DFT results

Compound & Space group & System & Theory & Remark & CBM depth below vacuum [eV] \\
\hline
(11-20)-oriented rhombohedral ordered PbS$_{0.5}$Se$_{0.5}$ surface & R-3m, No. 166 & 4.3 Å thick & GGA-PBE & - & 3.2 \\
trigonal ordered GaSe$_{0.5}$S$_{0.5}$ & P3m1, No. 156 & 2D sheet, 1 ML & HSE06 & doubtful & 3.6 \\